DFT results

the aqueous conversion of [Ca(C4H4O6)(H2O)5] (dodecahedral, singlet, ligand bound by 2 alcohol OH and 1 carboxyl O, protonated at coordinated alcohol O ×2) to [Ca(C4H4O6)(H2O)5] (capped trigonal prismatic, singlet, ligand bound by 2 carboxyl O, protonated at alcohol O ×2) (ligand, in any protonation state: L-tartrate) was studied in r2SCAN-D4/SMD//B3LYP-D4 with no outer waters (remark: not checked against measurements), where its change in standard Gibbs free energy at 25 °C equals -4.3 kJ/mol.
H_i in rhodium (#225) (most stable site, H next to 6 Rh, H taken from H2 gas) was studied in r2SCAN+rVV10 on rescaled r2SCAN geometries, where its solution energy without ZPE correction equals 0.24 eV and its ZPE-corrected solution energy (ZPE from r2SCAN) equals 0.22 eV.